At the TASK level, Al₄P₃As (space group R3m, No. 160) shows a direction-averaged hole mass m_h (harmonic mean) of 0.396 m0.
According to r²SCAN, Nb3PbO6 (space group P6322) has a heat of formation of -2.44 eV/atom.
According to HSE, SrYAuS₃ (space group P2₁/m, No. 11) has a theoretical energy gap of 1.00 eV.
At the GGA-PBEsol level, BaCaZn₂ (space group R3m, No. 160) shows a lowest optical-branch frequency at the BZ center (negative for an imaginary mode) of 62.82 cm-1.